Calculated properties

cubic ReNiGe (No. 216) was studied in rSCAN, where its near-Fermi-level density of states (DOS, window half-width ≈ 0.2 eV) equals 0.545 states/eV per atom, its avg. Fermi velocity v_F equals 4.096 10⁵ m/s, its spin polarization around the Fermi energy equals 14.05 % and its largest on-site spin moment equals 1.906 Bohr magnetons. Within LAK, hexagonal WSnSe₄ (No. 187) ((0001) in-plane biaxial strain of +2.4%, no out-of-plane cell relaxation) is found to have a near-Fermi-level density of states (DOS, window half-width ≈ 0.2 eV) of 0.140 states/eV per atom. Ni2InBi (P4mm) (at 12 GPa) was studied in DFT (PBE), where its near-Fermi-level density of states (DOS, window half-width ≈ 0.2 eV) equals 0.407 states/eV per atom and its avg. Fermi velocity v_F equals 5.327 10⁵ m/s. Within RPBE, marcasite-type NiSb₂ (-1.5% biaxial strain parallel to (010)) is found to have a near-Fermi-level density of states (DOS, window half-width ≈ 0.2 eV) of 0.428 states/eV per atom.